First-principles data

## reaction Ir(cod)(Cp)* → Ir(cyclo[CCHCHCHCH])(cod)* + H* on Ir(111) precovered with 7.4 O per nm², 1.61 nm² cell, cod: 1,5-cyclooctadiene
harmonic transition-state theory on rev-vdW-DF2 results
remark: this method missed its lab check on clean surfaces' barriers; the barrier may be too high, as the path starts above the reactants' lowest state; may be too fast, as any rise to the separated fragments isn't counted
log10 of the forward rate constant in s⁻¹ (200 °C): 5.5
log10 of the forward rate constant in s⁻¹ (300 °C): 6.9
log10 of the forward rate constant in s⁻¹ (400 °C): 7.8

## reaction Rh(C2H4)2(acac)* → Rh(C2H4)(acac)* + C2H4* on Rh(100), acac: acetylacetonate
harmonic transition-state theory on RPBE//rev-vdW-DF2 results
remark: DFT didn't follow the whole path
log10 of the forward rate constant in s⁻¹ (200 °C): 11.7
log10 of the forward rate constant in s⁻¹ (300 °C): 11.9
log10 of the forward rate constant in s⁻¹ (400 °C): 12.1
log10 of the backward rate constant in s⁻¹ (300 °C, per site at unit coverages): 1.0
log10 of the reaction probability per collision from the gas (300 °C): -7.0

## dissociation of adsorbed CH3OH into adsorbed CH3 and OH on Mo(110) with 2.3 ethylcyclopentadienyl (EtCp) per nm² already adsorbed, 1.75 nm² cell
harmonic transition-state theory on r2SCAN+rVV10//rev-vdW-DF2 results
remark: the same calculation in rev-vdW-DF2 missed its lab check on clean surfaces' barriers
log10 of the forward rate constant in s⁻¹ (200 °C): 2.3
log10 of the forward rate constant in s⁻¹ (300 °C): 4.0
log10 of the forward rate constant in s⁻¹ (400 °C): 5.3
log10 of the backward rate constant in s⁻¹ (300 °C, per site at unit coverages): -15.2
log10 of the reaction probability per collision from the gas (300 °C, if the layer doesn't block it): -7.4

## the reaction CHOH* → COH* + H* on Hf/N-terminated HfN(100)
harmonic transition-state theory on rev-vdW-DF2 results
remark: this method missed its lab check on barriers
log10 of the forward rate constant in s⁻¹ (200 °C): 1.6
log10 of the forward rate constant in s⁻¹ (300 °C): 3.5
log10 of the forward rate constant in s⁻¹ (400 °C): 4.8
log10 of the backward rate constant in s⁻¹ (300 °C, per site at unit coverages): 6.0

## reaction Ru(EtCp)(dmpd)* → Ru(EtCp)* + dmpd* on Ru(10-15) precovered with 1.2 (EtCp) per nm², 1.69 nm² cell, dmpd: 2,4-dimethylpentadienyl
harmonic transition-state theory on rev-vdW-DF2 results
remark: this method missed its lab check on clean surfaces' barriers; may be too fast, as any rise to the separated fragments isn't counted
log10 of the forward rate constant in s⁻¹ (200 °C): 11.5
log10 of the forward rate constant in s⁻¹ (300 °C): 11.7
log10 of the forward rate constant in s⁻¹ (400 °C): 11.8
log10 of the reaction probability per collision from the gas (300 °C, if the layer doesn't block it): 0.0

## SiH2Cl2* dissociation into SiHCl2* and H* on the Si-terminated (112) surface of tetragonal WSi2 with 12.9 preadsorbed O atoms per nm², 1.24 nm² cell
harmonic transition-state theory on rev-vdW-DF2 results
remark: this method missed its lab check on clean surfaces' barriers; the surface itself rearranges; the barrier may be too high, as the path starts above the reactants' lowest state; the layer rearranges into a higher form than its reference, and a lower one may exist; may include a further rebuilding of the surface
log10 of the forward rate constant in s⁻¹ (200 °C): -8.8
log10 of the forward rate constant in s⁻¹ (300 °C): -5.2
log10 of the forward rate constant in s⁻¹ (400 °C): -2.7
log10 of the backward rate constant in s⁻¹ (300 °C, per site at unit coverages): -7.3

## reaction Al(CH3CH(CH2)CH3)2(Me-amd)* → Al(CH3CH(CH2)CH3)2* + Me-amd* on Al-terminated NiAl(100), Me-amd: N,N'-dimethylacetamidinate
harmonic transition-state theory on RPBE//rev-vdW-DF2 results
log10 of the forward rate constant in s⁻¹ (200 °C): 11.9
log10 of the forward rate constant in s⁻¹ (300 °C): 12.3
log10 of the forward rate constant in s⁻¹ (400 °C): 12.6
log10 of the backward rate constant in s⁻¹ (300 °C, per site at unit coverages): 5.8
log10 of the reaction probability per collision from the gas (300 °C): -4.1

## the reaction CH3CHCH3* → CH3CHCH2* + H* on Al/Cu-terminated θ-CuAl2(101)
harmonic transition-state theory on r2SCAN+rVV10//rev-vdW-DF2 results
remark: the same calculation in rev-vdW-DF2 missed its lab check on barriers
log10 of the forward rate constant in s⁻¹ (200 °C): -1.6
log10 of the forward rate constant in s⁻¹ (300 °C): 1.0
log10 of the forward rate constant in s⁻¹ (400 °C): 2.8
log10 of the backward rate constant in s⁻¹ (300 °C, per site at unit coverages): 6.3